Crystal & Space group & Functional & Formation energy [eV/atom] & measured \\
\hline
Y2MnIr3 & P63/mmc & DFT (r2SCAN) & -0.81 & - \\
Cu2Hg3S4 & C2/c & r2SCAN+rVV10 & -0.19 & - \\
orthorhombic CsBiCl$_4$ & Cmc2$_1$, #36 & r2SCAN+rVV10 & -1.64 & - \\
orthorhombic Zr$_2$Ir$_3$Si$_5$ & Ibam, #72 & DFT (r2SCAN) & -0.91 & - \\
tetragonal Mg$_2$TiIr$_5$B$_2$ & P4/mbm, #127 & DFT (r2SCAN) & -0.66 & - \\
cubic Sc$_3$SbTe$_3$ & I4$_1$32, #214 & r2SCAN+rVV10 & -1.34 & - \\
orthorhombic NbNiTe$_5$ & Cmcm, #63 & r2SCAN+rVV10 & -0.38 & - \\
monoclinic Ni$_2$CrSe$_4$ & Cm, #8 & DFT (r2SCAN) & -0.49 & - \\
orthorhombic YOsB$_2$ & Pnma, #62 & DFT (r2SCAN) & -0.62 & - \\
O3-type NaFeO$_2$ & - & r2SCAN+U & -1.80 & formation enthalpy -698 kJ/mol (trigonal, 298 K) \\
monoclinic Ca$_2$GaGeN & P2$_1$/m, #11 & r2SCAN+rVV10 & -0.88 & - \\
monoclinic Sr$_2$(O$_2$)F$_2$ & C2/m, #12 & r2SCAN+rVV10 & -3.21 & - \\
rhombohedral Ca$_2$Pt$_3$Si & R$\bar{3}$m, #166 & DFT (r2SCAN) & -1.06 & - \\
Zr3N4 & Pnma & r2SCAN+D4 & -1.88 & - \\
tetragonal BeCdGe$_2$As$_4$ & I$\bar{4}$, #82 & DFT (r2SCAN) & -0.16 & - \\
trigonal LaMgNi$_2$Pb$_2$ & P$\bar{3}$m1, #164 & DFT (r2SCAN) & -0.31 & - \\